Relaxed structures from a DFT study of interstitial N in a stack of monoclinic HfO2(010) between Mo(110) electrodes with 5.6 more O per nm²

They can include metastable forms and reference structures, such as a clean host or a free molecule. Learned potentials proposed many of the starting structures, and made any amorphous part.

A periodic cell (Hf56Mo75NO124), relaxed in r2SCAN:
256
Lattice="10.59 0 0 -1.6816 10.0883 0 -0.1836 -0.7258 30.254" pbc="T T T"
Mo 7.863 5.638 0.011
Mo 7.566 0.493 0.102
Mo 4.984 2.487 0.051
Mo 7.638 3.086 0.092
Mo -0.204 3.824 0.128
Mo -0.062 6.453 0.073
Mo 8.13 8.341 0.053
Mo 0.211 9.099 0.106
Mo 3.754 3.436 2.137
Mo 3.997 6.12 2.125
Mo 4.23 8.787 2.12
Mo 6.994 9.493 2.146
Mo 0.778 0.039 2.151
Mo 3.488 0.721 2.171
Mo 6.182 1.386 2.152
Mo 8.965 2.09 2.241
Mo 1.029 2.715 2.174
Mo 6.452 4.106 2.245
Mo 9.139 4.774 2.246
Mo 1.3 5.445 2.22
Mo 6.667 6.786 2.212
Mo -1.173 7.419 2.22
Mo 1.533 8.099 2.207
Mo 7.422 0.409 4.384
Mo 10.119 1.071 4.396
Mo 2.257 1.75 4.381
Mo 4.955 2.42 4.37
Mo 7.67 3.1 4.388
Mo -0.194 3.768 4.43
Mo 2.519 4.459 4.384
Mo 5.197 5.107 4.403
Mo 7.932 5.781 4.431
Mo 0.054 6.446 4.436
Mo 2.779 7.142 4.402
Mo 5.485 7.798 4.386
Mo 8.202 8.476 4.425
Mo 0.311 9.136 4.414
Mo 3.033 9.811 4.365
Mo 6.212 1.386 6.514
Mo 1.071 2.77 6.542
Mo 0.782 0.039 6.647
Mo 3.508 0.752 6.585
Mo 8.927 2.068 6.608
Mo 3.735 3.442 6.643
Mo 6.412 4.094 6.563
Mo 9.175 4.778 6.627
Mo 6.683 6.78 6.617
Mo 1.535 8.139 6.622
Mo 4.256 8.818 6.61
Mo 6.967 9.448 6.621
Mo 1.281 5.464 6.661
Mo 3.976 6.134 6.657
Mo -1.189 7.432 6.681
Mo 3.075 9.841 8.643
Mo 10.214 1.299 8.676
Mo 5.035 2.368 8.717
Mo 7.586 2.949 8.694
Mo 7.868 5.636 8.739
Mo 0.275 9.199 8.728
Mo 7.419 0.396 8.834
Mo 2.256 1.731 8.791
Mo 2.416 4.317 8.821
Mo 5.282 5.112 8.838
Mo -0.199 3.912 8.862
Mo 0.085 6.551 8.947
Mo 2.71 7.232 8.884
Mo 5.464 7.775 8.854
Mo 8.014 8.437 8.901
O 9.33 0.092 9.977
O 3.555 5.459 10.059
O 9.423 5.428 10.206
O -0.898 8.147 10.194
O -0.248 2.535 10.533
O 2.393 2.915 10.531
O 4.072 7.919 10.52
O 2.141 0.267 10.61
O 6.522 5.264 10.593
O 1.379 7.107 10.636
O 6.811 7.858 10.57
O 5 2.778 10.684
O 7.752 2.94 10.678
O 7.02 0.36 10.919
Hf 8.8 1.416 11.545
Hf 3.645 1.487 11.53
Hf 8.043 6.418 11.553
Hf 2.925 6.445 11.754
Hf 0.3 8.689 11.9
Hf 0.968 3.43 11.974
Hf 6.324 3.625 11.995
Hf 5.479 8.742 11.987
O 2.08 9.715 12.475
O 2.616 4.681 12.625
O 7.964 4.786 12.728
O 7.199 9.78 12.679
O -1.172 7.368 12.842
O -0.411 2.24 13.047
O 2.255 2.193 13.046
O 4.891 2.295 13.114
O 7.546 2.283 13.136
O 6.765 7.3 13.109
O 4.127 7.388 13.084
O 1.495 7.361 13.156
O 0.072 4.745 13.295
O 5.301 4.826 13.342
O 1.04 -0.32 13.385
O 6.302 -0.307 13.559
Hf 3.678 3.698 14.142
Hf 8.977 3.679 14.125
Hf 8.182 8.706 14.086
Hf 2.873 8.773 14.176
Hf 0.171 6.434 14.529
Hf 0.974 1.364 14.592
Hf 6.273 1.429 14.608
Hf 5.466 6.476 14.588
O 9.851 0.342 15.226
O 4.49 0.407 15.223
O 3.702 5.429 15.223
O 9.023 5.427 15.17
O 2.39 2.801 15.573
O 7.704 2.793 15.601
O -1.025 7.842 15.579
O 1.602 7.859 15.635
O 6.9 7.86 15.6
O -0.24 2.808 15.67
O 5.037 2.845 15.704
O 4.237 7.861 15.703
O 1.07 5.399 16.008
O 6.357 5.404 16.035
O 1.884 0.369 16.081
O 7.169 0.387 16.119
Hf 8.931 1.422 16.744
Hf 2.806 6.475 16.746
Hf 8.123 6.453 16.694
Hf 3.618 1.444 16.754
Hf 0.241 8.699 17.145
Hf 1.033 3.685 17.158
Hf 6.368 3.673 17.156
Hf 5.533 8.723 17.177
O 8.157 4.636 17.638
O 3.655 -0.31 17.818
O 8.954 -0.321 17.818
O 2.797 4.719 17.811
O -1.168 7.395 18.08
O -0.378 2.307 18.203
O 4.917 2.285 18.215
O 4.112 7.32 18.215
O 2.261 2.299 18.263
O 7.565 2.276 18.289
O 1.47 7.326 18.284
O 6.761 7.318 18.255
O 0.116 4.77 18.613
O 1.017 -0.329 18.664
O 6.301 -0.339 18.687
O 5.498 4.719 18.672
Hf 3.718 3.696 19.323
Hf 8.994 3.746 19.33
Hf 2.862 8.708 19.316
Hf 8.179 8.687 19.309
Hf 0.99 1.395 19.737
Hf 6.292 1.418 19.754
O 8.467 5.832 19.831
Hf 0.092 6.441 19.802
Hf 5.487 6.465 19.76
O 9.83 0.348 20.392
O 4.54 0.358 20.419
O 3.763 5.417 20.413
O 2.446 2.797 20.787
O 7.707 2.82 20.798
O 1.566 7.862 20.808
O 6.832 7.9 20.799
O -0.194 2.749 20.863
O 5.066 2.801 20.875
N 9.327 5.185 20.882
O 4.216 7.849 20.895
O -1.078 7.897 20.879
O 1.223 5.371 21.169
O 1.898 0.379 21.272
O 7.187 0.384 21.267
O 6.312 5.426 21.312
Hf 3.644 1.413 21.896
Hf 8.948 1.425 21.881
Hf 2.816 6.47 21.898
Hf 8.051 6.472 21.922
Hf 1.075 3.668 22.305
Hf 0.222 8.719 22.338
Hf 5.501 8.73 22.342
Hf 6.343 3.675 22.352
O 8.935 -0.294 23.022
O 2.788 4.742 23.032
O 3.634 -0.3 23.053
O 7.954 4.786 23.149
O -0.362 2.274 23.388
O 4.915 2.281 23.39
O 7.576 2.279 23.434
O 1.434 7.33 23.436
O -1.219 7.36 23.408
O 2.275 2.294 23.48
O 4.07 7.348 23.451
O 6.709 7.359 23.47
O 6.256 -0.304 23.842
O 0.117 4.747 23.756
O 5.387 4.725 23.846
O 1.022 -0.309 23.871
Hf 8.987 3.694 24.45
Hf 3.684 3.682 24.482
Hf 2.866 8.762 24.522
Hf 8.173 8.758 24.47
Hf 6.268 1.442 24.91
Hf 0.158 6.432 24.889
Hf 5.445 6.445 24.932
Hf 1.014 1.405 24.968
O 9.045 5.405 25.625
O 9.947 0.318 25.706
O 3.735 5.348 25.675
O 4.606 0.354 25.754
O 7.678 2.868 25.908
O 1.598 7.802 25.932
O 6.938 7.868 25.935
O -0.269 2.811 25.996
O 5.075 2.817 26.027
O 2.369 2.87 26.015
O -1.024 7.848 26.099
O 4.253 7.768 26.205
O 7.292 0.34 26.286
O 1.053 5.395 26.413
O 6.411 5.472 26.421
O 2.085 0.365 26.482
Hf 8.882 1.517 27.041
Hf 3.684 1.659 27.146
Hf 2.779 6.373 27.118
Hf 8.16 6.494 27.115
Hf 0.296 8.658 27.407
Hf 5.686 8.755 27.37
Hf 6.417 3.735 27.503
Hf 0.891 3.605 27.553
O 8.071 4.833 28.248
O 7.397 2.192 28.34
O 8.702 -0.092 28.409
O -0.446 2.232 28.497
O 2.172 2.348 28.534
O 4.729 3.059 28.518
O 2.123 4.954 28.548
O 6.8 7.379 28.508
O 1.951 7.807 28.477
O -0.892 7.201 28.677
O 4.211 6.062 28.843
O 1.115 -0.281 28.934
O 3.941 0.485 28.857
O 4.501 8.787 29.042
Mo 9.932 0.382 30.075
Mo 2.137 1.001 30.204
Mo 2.18 3.667 30.233
Mo 5.014 4.466 30.177
Mo 2.488 6.343 30.169
Mo 5.395 7.07 30.177
Mo 2.678 9.003 30.198

A periodic cell (Hf56Mo75NO124), relaxed in r2SCAN:
256
Lattice="10.59 0 0 -1.6816 10.0883 0 -0.1836 -0.7258 30.254" pbc="T T T"
Mo 7.867 5.642 0.011
Mo 7.57 0.496 0.102
Mo 4.985 2.489 0.052
Mo 7.64 3.089 0.093
Mo -0.203 3.833 0.129
Mo -0.059 6.457 0.072
Mo 8.132 8.345 0.054
Mo 0.214 9.107 0.111
Mo 3.758 3.438 2.138
Mo 4 6.123 2.126
Mo 4.233 8.79 2.117
Mo 6.996 9.496 2.147
Mo 0.78 0.043 2.152
Mo 3.491 0.724 2.172
Mo 6.185 1.388 2.151
Mo 8.968 2.092 2.24
Mo 1.03 2.717 2.175
Mo 6.455 4.108 2.244
Mo 9.14 4.778 2.245
Mo 1.303 5.447 2.221
Mo 6.669 6.788 2.211
Mo -1.171 7.422 2.221
Mo 1.534 8.101 2.207
Mo 7.423 0.41 4.383
Mo 10.12 1.07 4.395
Mo 2.259 1.751 4.379
Mo 4.957 2.422 4.368
Mo 7.673 3.102 4.386
Mo -0.192 3.768 4.428
Mo 2.52 4.459 4.383
Mo 5.198 5.107 4.401
Mo 7.933 5.782 4.43
Mo 0.055 6.446 4.434
Mo 2.783 7.143 4.401
Mo 5.487 7.799 4.384
Mo 8.204 8.477 4.423
Mo 0.313 9.138 4.412
Mo 3.036 9.813 4.362
Mo 6.215 1.387 6.511
Mo 1.071 2.77 6.54
Mo 0.784 0.04 6.641
Mo 3.512 0.755 6.579
Mo 8.928 2.068 6.607
Mo 3.737 3.442 6.642
Mo 6.414 4.092 6.562
Mo 9.175 4.778 6.626
Mo 6.682 6.778 6.61
Mo 1.539 8.139 6.616
Mo 4.258 8.818 6.609
Mo 6.967 9.446 6.62
Mo 1.282 5.462 6.656
Mo 3.976 6.133 6.652
Mo -1.187 7.432 6.676
Mo 3.077 9.841 8.639
Mo 10.216 1.295 8.674
Mo 5.036 2.364 8.716
Mo 7.585 2.945 8.7
Mo 7.866 5.636 8.732
Mo 0.286 9.201 8.713
Mo 7.424 0.397 8.829
Mo 2.256 1.73 8.788
Mo 2.411 4.317 8.817
Mo 5.281 5.114 8.834
Mo -0.201 3.908 8.859
Mo 0.087 6.548 8.942
Mo 2.71 7.229 8.883
Mo 5.463 7.764 8.855
Mo 8.012 8.432 8.892
O 9.333 0.085 9.973
O 3.552 5.453 10.059
O -0.875 8.156 10.144
O 9.415 5.428 10.195
O -0.254 2.525 10.529
O 2.391 2.911 10.527
O 4.072 7.912 10.514
O 2.142 0.267 10.597
O 6.505 5.242 10.585
O 1.382 7.101 10.632
O 6.808 7.846 10.562
O 4.995 2.758 10.685
O 7.748 2.932 10.684
O 7.017 0.351 10.911
Hf 8.796 1.402 11.545
Hf 3.636 1.477 11.533
Hf 8.022 6.391 11.555
Hf 2.922 6.435 11.755
Hf 0.291 8.682 11.888
Hf 0.96 3.406 11.973
Hf 6.311 3.61 12.001
Hf 5.478 8.739 11.988
O 2.071 9.709 12.474
O 2.592 4.679 12.636
O 7.939 4.773 12.745
O 7.187 9.772 12.675
O -1.179 7.364 12.754
O -0.42 2.215 13.048
O 2.252 2.184 13.048
O 4.883 2.289 13.116
O 7.536 2.269 13.148
O 6.762 7.284 13.097
O 4.124 7.385 13.082
O 1.495 7.357 13.155
O 0.036 4.718 13.255
O 5.278 4.822 13.324
O 1.024 -0.309 13.353
O 6.288 -0.309 13.553
Hf 3.671 3.69 14.142
Hf 8.967 3.655 14.13
Hf 8.194 8.679 14.072
Hf 2.868 8.767 14.178
Hf 0.201 6.378 14.51
Hf 0.961 1.345 14.598
Hf 6.261 1.425 14.615
Hf 5.458 6.477 14.582
O 4.475 0.403 15.22
O 3.707 5.419 15.221
O 9.048 5.363 15.212
O 9.851 0.302 15.258
O -0.944 7.796 15.368
O 2.386 2.785 15.575
O 7.695 2.804 15.631
O 6.864 7.863 15.572
O -0.242 2.79 15.669
O 5.027 2.838 15.712
O 1.626 7.842 15.656
O 4.235 7.851 15.705
O 1.098 5.375 16.006
O 6.352 5.378 16.016
O 1.862 0.365 16.101
O 7.164 0.376 16.101
Hf 8.907 1.403 16.746
Hf 8.089 6.449 16.655
Hf 2.824 6.467 16.743
Hf 3.61 1.438 16.756
Hf 0.254 8.671 17.127
Hf 1.04 3.674 17.156
Hf 6.341 3.68 17.18
Hf 5.52 8.727 17.206
O 8.767 8.319 17.424
O 3.651 -0.317 17.804
O 2.801 4.706 17.804
O 8.075 4.719 17.811
O 8.768 -0.169 18.001
N -1.114 7.202 18.085
O -0.372 2.293 18.206
O 4.909 2.29 18.221
O 4.094 7.341 18.22
O 2.266 2.298 18.278
O 7.547 2.314 18.293
O 1.514 7.313 18.314
O 6.695 7.326 18.295
O 6.232 -0.316 18.677
O 0.165 4.736 18.662
O 5.435 4.737 18.668
O 1.151 -0.355 18.837
Hf 3.7 3.699 19.324
Hf 8.997 3.703 19.306
Hf 2.846 8.732 19.316
Hf 8.186 8.766 19.34
Hf 1.013 1.408 19.765
Hf 6.287 1.419 19.753
Hf 0.169 6.483 19.767
Hf 5.447 6.485 19.752
O 4.522 0.382 20.434
O 9.858 0.401 20.439
O 3.688 5.434 20.416
O 9.009 5.428 20.419
O 2.432 2.817 20.808
O 7.719 2.826 20.794
O 1.571 7.88 20.824
O 6.871 7.873 20.806
O -0.228 2.837 20.89
O 5.073 2.819 20.877
O -1.067 7.859 20.916
O 4.221 7.861 20.907
O 7.201 0.383 21.26
O 1.067 5.429 21.27
O 6.354 5.431 21.251
O 1.881 0.423 21.357
Hf 3.646 1.425 21.922
Hf 8.945 1.453 21.906
Hf 2.8 6.486 21.924
Hf 8.094 6.488 21.899
Hf 1.069 3.668 22.336
Hf 6.358 3.694 22.32
Hf 5.511 8.734 22.348
Hf 0.227 8.732 22.358
O 8.94 -0.286 23.034
O 2.812 4.74 23.011
O 8.098 4.747 22.986
O 3.649 -0.296 23.066
O -0.348 2.275 23.404
O 4.926 2.296 23.392
O 7.577 2.304 23.438
O -1.214 7.354 23.417
O 4.072 7.351 23.449
O 2.288 2.305 23.512
O 1.438 7.342 23.459
O 6.723 7.345 23.455
O 6.269 -0.301 23.845
O 0.164 4.731 23.828
O 5.447 4.734 23.844
O 1.035 -0.316 23.905
Hf 3.7 3.692 24.486
Hf 9.001 3.703 24.459
Hf 2.875 8.77 24.539
Hf 8.179 8.764 24.479
Hf 6.273 1.456 24.912
Hf 0.163 6.445 24.909
Hf 5.455 6.459 24.934
Hf 1.027 1.41 24.992
O 9.006 5.43 25.587
O 9.951 0.325 25.715
O 3.728 5.37 25.651
O 4.613 0.369 25.755
O 7.683 2.881 25.906
O 1.602 7.813 25.942
O 6.933 7.876 25.928
O -0.269 2.822 26.004
O 5.08 2.833 26.026
O 2.378 2.889 26.024
O -1.024 7.854 26.115
O 4.255 7.78 26.204
O 7.296 0.351 26.284
O 6.397 5.486 26.434
O 2.093 0.374 26.494
O 1.028 5.421 26.455
Hf 8.884 1.526 27.046
Hf 2.785 6.378 27.128
Hf 8.156 6.504 27.123
Hf 3.689 1.673 27.154
Hf 0.301 8.663 27.423
Hf 5.686 8.767 27.374
Hf 6.42 3.744 27.51
Hf 0.888 3.616 27.575
O 8.083 4.836 28.24
O 7.396 2.196 28.338
O 8.704 -0.086 28.409
O -0.445 2.233 28.504
O 2.174 2.349 28.539
O 4.732 3.065 28.518
O 2.151 4.945 28.548
O 6.804 7.39 28.501
O 1.959 7.805 28.479
O -0.894 7.209 28.686
O 4.218 6.072 28.841
O 1.114 -0.274 28.938
O 3.946 0.487 28.854
O 4.502 8.794 29.041
Mo 9.935 0.386 30.078
Mo 2.141 1.003 30.207
Mo 2.189 3.67 30.238
Mo 5.02 4.47 30.176
Mo 2.489 6.345 30.171
Mo 5.4 7.075 30.178
Mo 2.678 9.006 30.199

A periodic cell (Hf56Mo75NO124, net moment 1 μB), relaxed in r2SCAN:
256
Lattice="10.59 0 0 -1.6816 10.0883 0 -0.1836 -0.7258 30.254" pbc="T T T"
Mo 4.994 2.486 0.042
Mo 7.86 5.633 0.004
Mo 8.152 8.338 0.034
Mo 7.576 0.492 0.097
Mo 7.642 3.086 0.089
Mo -0.196 3.822 0.131
Mo -0.061 6.443 0.067
Mo 0.253 9.07 0.075
Mo 0.79 0.031 2.135
Mo 3.763 3.431 2.134
Mo 4.008 6.116 2.125
Mo 4.24 8.785 2.122
Mo 7.008 9.492 2.143
Mo 3.502 0.717 2.17
Mo 6.194 1.384 2.156
Mo 8.976 2.086 2.24
Mo 1.039 2.711 2.172
Mo 6.461 4.102 2.245
Mo 9.148 4.772 2.245
Mo 1.311 5.438 2.221
Mo 6.678 6.786 2.211
Mo -1.16 7.42 2.212
Mo 1.545 8.093 2.203
Mo 7.434 0.406 4.384
Mo 10.132 1.067 4.392
Mo 2.265 1.745 4.38
Mo 4.966 2.416 4.37
Mo 7.681 3.097 4.388
Mo -0.184 3.763 4.427
Mo 2.528 4.454 4.383
Mo 5.206 5.103 4.402
Mo 7.942 5.778 4.428
Mo 0.062 6.442 4.435
Mo 2.788 7.139 4.404
Mo 5.497 7.795 4.384
Mo 8.214 8.474 4.42
Mo 0.32 9.133 4.409
Mo 3.042 9.807 4.364
Mo 6.221 1.382 6.513
Mo 1.08 2.765 6.541
Mo 0.793 0.034 6.645
Mo 3.517 0.748 6.583
Mo 8.938 2.066 6.609
Mo 3.743 3.436 6.645
Mo 6.421 4.091 6.564
Mo 9.181 4.776 6.628
Mo 6.692 6.776 6.613
Mo 1.545 8.135 6.622
Mo 4.266 8.815 6.611
Mo 6.976 9.443 6.62
Mo 1.288 5.459 6.658
Mo 3.985 6.129 6.655
Mo -1.18 7.429 6.678
Mo 3.088 9.834 8.644
Mo 10.223 1.295 8.678
Mo 5.043 2.36 8.719
Mo 7.589 2.942 8.7
Mo 7.877 5.635 8.741
Mo 0.286 9.193 8.726
Mo 7.435 0.395 8.834
Mo 2.263 1.723 8.794
Mo 2.418 4.315 8.821
Mo 5.289 5.113 8.841
Mo -0.194 3.91 8.864
Mo 2.718 7.222 8.885
Mo 5.472 7.762 8.859
Mo 8.023 8.431 8.899
Mo 0.092 6.547 8.95
O 9.337 0.087 9.975
O 3.557 5.457 10.059
O 9.425 5.428 10.205
O -0.883 8.144 10.179
O -0.248 2.532 10.524
O 2.392 2.913 10.523
O 4.074 7.92 10.506
O 2.15 0.262 10.6
O 6.524 5.253 10.586
O 1.387 7.098 10.63
O 6.814 7.847 10.562
O 5 2.766 10.683
O 7.753 2.933 10.677
O 7.024 0.352 10.909
Hf 3.641 1.484 11.545
Hf 8.802 1.411 11.553
Hf 8.035 6.403 11.572
Hf 2.924 6.436 11.766
Hf 0.303 8.681 11.906
Hf 0.964 3.425 11.98
Hf 6.321 3.613 12.006
Hf 5.478 8.739 11.994
O 2.078 9.71 12.474
O 2.613 4.673 12.624
O 7.957 4.774 12.733
O 7.198 9.769 12.676
O -1.175 7.361 12.835
O -0.412 2.23 13.036
O 2.252 2.184 13.037
O 4.889 2.292 13.114
O 7.544 2.272 13.134
O 6.762 7.292 13.102
O 4.127 7.387 13.078
O 1.493 7.353 13.155
O 0.071 4.74 13.29
O 5.295 4.825 13.332
O -0.639 9.757 13.377
O 6.297 -0.309 13.55
Hf 8.981 3.666 14.141
Hf 8.184 8.69 14.089
Hf 3.679 3.697 14.156
Hf 2.871 8.767 14.193
Hf 0.177 6.422 14.55
Hf 0.985 1.349 14.598
Hf 6.27 1.42 14.619
Hf 5.465 6.472 14.596
O 9.857 0.326 15.214
O 4.49 0.403 15.227
O 3.705 5.426 15.227
O 9.03 5.414 15.181
O -0.236 2.798 15.642
O 2.396 2.784 15.562
O 7.704 2.786 15.601
O -1.028 7.83 15.596
O 1.6 7.85 15.639
O 6.9 7.852 15.591
O 5.033 2.838 15.704
O 4.237 7.857 15.7
O 1.081 5.387 16.006
O 6.36 5.396 16.023
O 1.886 0.351 16.078
O 7.167 0.364 16.105
Hf 8.932 1.388 16.729
Hf 8.122 6.46 16.708
Hf 3.61 1.442 16.778
Hf 2.808 6.476 16.77
Hf 1.035 3.66 17.156
Hf 6.339 3.673 17.163
Hf 0.236 8.685 17.177
Hf 5.529 8.713 17.197
O 8.129 4.654 17.662
O 3.651 -0.316 17.823
O 8.945 -0.333 17.821
O 2.803 4.722 17.82
O -0.364 2.239 18.147
O -1.172 7.35 18.12
O 4.888 2.306 18.234
O 4.119 7.318 18.221
O 6.786 7.316 18.246
O 2.252 2.292 18.256
O 7.547 2.266 18.27
O 1.463 7.328 18.297
O 0.108 4.689 18.593
O 1.019 -0.325 18.661
O 6.282 -0.325 18.673
O 5.512 4.722 18.664
Hf 8.947 3.654 19.263
Hf 2.862 8.711 19.327
Hf 8.203 8.689 19.337
Hf 3.689 3.739 19.369
Hf 0.987 1.405 19.753
Hf 6.259 1.413 19.772
Hf 0.092 6.351 19.822
Hf 5.579 6.454 19.789
N 8.673 5.557 20.037
O 4.529 0.356 20.435
O 9.829 0.376 20.395
O 3.981 5.392 20.505
O 1.607 5.256 20.715
O -0.258 2.813 20.806
O 2.411 2.768 20.781
O 7.684 2.815 20.792
O 1.597 7.852 20.847
O 6.896 7.883 20.808
O 5.046 2.795 20.89
O -1.054 7.95 20.866
O 4.263 7.862 20.868
O 1.886 0.36 21.268
O 7.187 0.37 21.258
O 6.366 5.45 21.361
O -0.494 5.489 21.704
Hf 2.881 6.493 21.826
Hf 3.588 1.431 21.911
Hf 8.925 1.437 21.881
Hf 8.2 6.393 21.907
Hf 0.936 3.952 22.154
Hf 6.321 3.687 22.343
Hf 0.222 8.697 22.339
Hf 5.54 8.715 22.342
O 8.926 -0.285 23.023
O 2.724 4.795 22.98
O 3.614 -0.296 23.069
O 8.01 4.721 23.095
O -0.424 2.278 23.379
O 4.872 2.297 23.403
O 7.529 2.272 23.438
O 1.449 7.302 23.44
O 4.091 7.357 23.431
O 2.244 2.327 23.466
O -1.197 7.392 23.471
O 6.732 7.352 23.486
O 6.252 -0.307 23.841
O 5.359 4.732 23.843
O 1.003 -0.283 23.862
O 0.237 4.642 23.99
Hf 3.605 3.71 24.431
Hf 8.982 3.675 24.473
Hf 2.86 8.758 24.497
Hf 8.164 8.769 24.466
Hf 6.232 1.447 24.893
Hf 0.977 1.461 24.886
Hf 0.156 6.425 24.887
Hf 5.432 6.454 24.908
O 3.656 5.378 25.644
O 8.986 5.43 25.595
O 9.919 0.332 25.702
O 4.585 0.352 25.756
O 7.653 2.865 25.916
O 1.593 7.818 25.937
O 6.923 7.875 25.947
O -0.303 2.811 26.028
O 5.039 2.832 26.024
O 2.335 2.903 26.021
O -1.051 7.857 26.138
O 4.241 7.768 26.214
O 7.26 0.354 26.305
O 6.366 5.482 26.435
O 2.065 0.392 26.463
O 0.966 5.468 26.544
Hf 8.872 1.508 27.042
Hf 3.66 1.668 27.117
Hf 2.762 6.386 27.124
Hf 8.135 6.491 27.102
Hf 0.283 8.697 27.356
Hf 5.671 8.759 27.354
Hf 0.882 3.607 27.542
Hf 6.396 3.729 27.478
O 8.054 4.83 28.245
O 8.69 -0.093 28.425
O 7.389 2.203 28.353
O -0.445 2.215 28.514
O 2.162 2.342 28.547
O 4.726 3.062 28.532
O 6.792 7.384 28.521
O 1.895 7.819 28.525
O 2.175 4.92 28.552
O -0.923 7.19 28.737
O 1.126 -0.292 28.934
O 3.936 0.494 28.855
O 4.213 6.079 28.852
O 4.502 8.782 29.05
Mo 9.94 0.386 30.071
Mo 2.154 0.985 30.194
Mo 2.188 3.662 30.223
Mo 5.022 4.474 30.179
Mo 2.496 6.33 30.167
Mo 5.404 7.075 30.176
Mo 2.694 9.017 30.202
